Computed values

Q: What does r2SCAN+rVV10 give for a shorted capacitor of wurtzite Al0.67Sc0.33N (0001) between Ti-ended TiN(111) electrodes (8 cation planes thick, ordered alloy with zigzag chains of the rarer cation, rock-salt TiN strained to fit the film, abrupt single-domain model, polarized from bottom to top, with one N vacancy in the layer of cation plane 6 from the bottom, one per 55 Å², neutral cell) (remark: not checked against measurements; the electrode is strained by up to 5.6%)?
A: The distance from the emptied site to the nearest Sc (after relaxation) is 2.11 Å, the distance from the emptied site to the nearest N (after relaxation) is 2.94 Å and the distance from the emptied site to the nearest Al (after relaxation) is 1.89 Å.

Q: What does HSE06-D3(BJ)//r2SCAN+rVV10 give for the reaction O-H* + SiH2(NEt2)2 → O-SiH2(NEt2)* + HNEt2 (first ligand exchange) on hydroxylated anatase TiO2(001), with 4.7 terminal OH per nm² (1.28 nm² cell) (remark: r2SCAN+rVV10 missed its lab check on barriers; a barrierless path may exist; a higher saddle may lie on the way; the saddle covers only a later part of the step)?
A: The activation barrier (from the start of the path) is 0.12 eV, the transition-state energy (relative to the separated reactants) is -1.02 eV and the overall barrier (largest rise from any state to a later one, desorption included) is 0.46 eV.

Task: estimate the rev-vdW-DF2 result for Sc in place of one Si atom 4.4 Å below the Si-terminated tetragonal MoSi2(112) surface.
Answer: height of Sc above the clean surface's top atoms -4.11 Å, displacement of Sc from the lattice site 0.24 Å, distance from Sc to the nearest Mo 2.65 Å, distance from Sc to the nearest Si 2.67 Å, Bader charge of Sc 1.28 e and largest displacement of a host atom 0.31 Å

Task: estimate the r2SCAN+rVV10 result for a Cl atom (bonded to 2 Cu of the surface) of the adsorbed product of the step SiH2Cl2 → SiH2Cl* + Cl* on uncovered (110) face of copper (surface coverage 0.93 nm⁻²) (remark: the product may have lower forms).
Answer: bond length Cl-Cu (to the surface) 2.24 Å and height above the adsorbate-free surface's top heavy atom 1.9 Å

Task: estimate the r²SCAN result for an O atom (bonded to 4 In; 2.98 Å from the defect) at interstitial H (charge -1; as a hydroxyl; nearest metals In at 2.6 Å, In at 2.6 Å, In at 2.7 Å, In at 2.7 Å and In at 3.1 Å) in amorphous In-Ga oxide (In:Ga = 3:1) (remark: not checked against measurements; a learned potential made the glass; metals trap two of the electrons, and in HSE06 such forms are almost never as stable as charge +1; includes a lasting rearrangement of the glass; without the cell's charged background, about 0.2 eV higher per unit of positive charge; with the core hole its sign may differ).
Answer: initial-state O 1s binding-energy shift (relative to its element's mean in the defect-free film) 0.35 eV and initial-state O 1s binding-energy shift (relative to the same atom without the defect) 0.06 eV

Task: estimate the r²SCAN result for ordered Hf-for-Ru substitution (1 per 16 Ru sites) in Ru [P6$_3$/mmc] (P-6m2 Ru$_{15}$Hf cell, zero net charge, [0001] tensile loading, transverse and shear stresses relaxed) (remark: run without spin, though a magnetic state lies lower at the highest stress).
Answer: distance between the Ru-Ru neighbours that the load stretches most (at 12.5% tensile strain) 3.050 Å and distance between the Ru-Ru neighbours that the load stretches most (at 15% tensile strain) 3.148 Å

Task: estimate the HSE06+D3(BJ) result for an O vacancy near the interface of amorphous Al2O3 on monolayer MoS2 (2.6 Å into the amorphous Al2O3 from interface 2, at a site bonded to 3 Al) (remark: one site in one model; this method missed its lab check).
Answer: transition level above valence band of monolayer MoS2 (+1/0) 2.05 eV, transition level below conduction band of monolayer MoS2 (+1/0) 0.07 eV, transition level above valence band of amorphous Al2O3 (+1/0) 3.06 eV and transition level below conduction band of amorphous Al2O3 (+1/0) 2.37 eV

Q: What does DD-r2SCAN + one-dimensional multiphonon theory with HSE06 coupling give for C on Si's site next to Ge on Si's site in beta-Si3N4 [P63/m] (net spin 1 μB at charge -1 and 0 μB at charge -2) (remark: from an extrapolated curve; other routes probably dominate; such values missed their lab check badly, and real capture can be far faster)?
A: The direct multiphonon capture cross-section at 300 K (hole capture at charge -2) is 1.6e-21 cm².

Q: What does transition-state theory with Eckart tunneling on PBE0-D3(BJ)//ωB97X-D3(BJ) give for the oxidative addition reaction Ru(dmbd)(CO)$_2$ + PH$_3$ → RuH(dmbd)(PH$_2$)(CO)$_2$ in the gas phase (dmbd: 2,3-dimethylbutadiene) (remark: the same calculation in ωB97M-V missed its lab check on rates; a lower saddle may exist; overstated, as the saddle lies below the reactants; may be far slower at low pressure; the pair may be trapped as a complex)?
A: The log10 of the rate constant in cm³ molecule⁻¹ s⁻¹ (100 °C, high-pressure limit) is -9.4, the log10 of the rate constant in cm³ molecule⁻¹ s⁻¹ (200 °C, high-pressure limit) is -9.7, the log10 of the rate constant in cm³ molecule⁻¹ s⁻¹ (300 °C, high-pressure limit) is -10.2 and the log10 of the rate constant in cm³ molecule⁻¹ s⁻¹ (400 °C, high-pressure limit) is -10.7.

Task: estimate the r2SCAN on HSE06 geometries result for a W–N defect pair (W$_{Hf}$–N$_{O}$) in HfZrO$_4$ [Pc] (polar orthorhombic phase, Hf and Zr in alternate (001) planes, charge -1, spin 1, on the O site with 2 Hf and 2 Zr at a mean 2.19 Å, about C1 symmetry, nucleus: Zr with 6 O at 2.11 to 2.33 Å and 1 N at 2.18 Å, 3.35 Å from the atom with the most spin) (remark: not checked against measurements).
Answer: quadrupole coupling eQVzz/h of ⁹¹Zr 28.8 MHz

Q: What does HSE06 give for O on Ge's site in diamond-cubic Ge [Fd-3m] (at the measured lattice, charge -1, C2v symmetry, local vibrational mode: the 2nd highest of 2)?
A: The harmonic wavenumber (64-site cell, one k-point) is 317 cm-1.

Task: estimate the optB88-vdW//rev-vdW-DF2 result for the reaction Si2Cl6* → SiCl2SiCl3* + Cl* on Ni-terminated δ-Ni2Si(100) (axes b < a < c) precovered with 3.8 Cl per nm² (1.05 nm² surface supercell) (remark: the same calculation in rev-vdW-DF2 missed its lab check on clean surfaces' barriers; the layer rearranges into a higher form than its reference, and a lower one may exist; DFT didn't follow the whole path).
Answer: activation barrier from the adsorbed reactant 0.61 eV